formula & case & functional & remark & result \\
\hline
N_O with added H near the a-SiO2/a-InGaZnO4 interface & within non-crystalline InGaZnO4, 3.0 Å from interface no. 1 & HISS & one site in one model; includes a wider rearrangement of the stack; an unsure charge correction; its depth differs with its charge; not checked against measurements & hydrogen binding energy (positive when bound, relative to the free atom) for a charge-conserving reaction at q = +4 3.09 eV \\
O dangling bond (backed by one Si) with added H near the interface of SiO2 on 3C-SiC(001) & within non-crystalline SiO2, 3.6 Å from interface no. 1 & HSE06 & one site in one model; a lower structure may be missing; this method missed its lab check & hydrogen binding energy (positive when bound, relative to the free atom) for a charge-conserving reaction at q = 0 5.54 eV; binding energy (positive if bound) relative to a free H atom (Fermi level at the VBM of 3C-SiC) 5.54 eV; binding energy (positive if bound) relative to a free H atom (Fermi level at mid-gap of 3C-SiC) 5.54 eV \\